DFT results

DFT (r2SCAN) gives VPd3 [Pm-3m] a D_calc of 10.53 g/cm^3, an energy above the lowest-energy combination of other phases of -15 meV atom⁻¹, an E_coh per atom of 4.52 eV/atom and a D(EF) of 0.94 per eV per atom.
DFT (r2SCAN) predicts that KCuAlF6 [P-421m] has a net magnetic moment μ of 0.00 Bohr magnetons per atom.
DFT (PBE) gives Tm3NiGe4 [R3] a D_calc of 8.62 g/cm^3 and a D(EF) of 0.58 per eV per atom.
DFT (r2SCAN) gives TlYSn2S4 [R-3m] a D_calc of 5.23 g/cm^3, an energy above the lowest-energy combination of other phases of 71 meV atom⁻¹ and an E_coh per atom of 4.11 eV/atom.
DFT (r2SCAN) gives TiMnCoSi [F-43m] a net magnetic moment μ of 0.00 Bohr magnetons per atom.
r2SCAN+rVV10 gives CuInP2Se6 [P-31c] a calculated VBM–CBM gap of 0.53 eV.
r2SCAN+rVV10 predicts that Cs2Zn3TeS3 [Cc] has a formation energy per atom of -1.08 eV/atom.
DFT (r2SCAN) gives CaAlSiN3 [Cc] a calculated VBM–CBM gap of 3.82 eV. Measurements on CaAlSiN3 (orthorhombic, Cmc21) find a band gap of 4.91 eV.
DFT (PBEsol) gives RuReO4 [Pc] a net magnetic moment μ of 0.00 Bohr magnetons per atom.
DFT (r2SCAN) gives Na4Fe2ZnP4 [I-42m] a net magnetic moment μ of 0.00 Bohr magnetons per atom.
r2SCAN+rVV10 gives SrPdCl4 [I4/mcm] a formation energy per atom of -1.79 eV/atom.
r2SCAN+U gives Sr2BiFeO6 [Fm-3m] a net magnetic moment μ of 0.00 Bohr magnetons per atom.
DFT (r2SCAN) predicts that Zr3Rh4Ge4 [Immm] has an average volume per atom of 16.5 Å3/atom.
DFT (r2SCAN) predicts that Cu2AsTe [Pmm2] has a D_calc of 6.76 g/cm^3, an energy above the lowest-energy combination of other phases of 142 meV atom⁻¹, an E_coh per atom of 3.15 eV/atom and a D(EF) of 0.45 per eV per atom.
hybrid DFT (HSE06) gives CoPdBr5 [C2/c] a calculated minimum direct energy gap of 1.74 eV.
DFT (r2SCAN) predicts that Co2NiPd [P4/nmm] has an average volume per atom of 11.9 Å3/atom.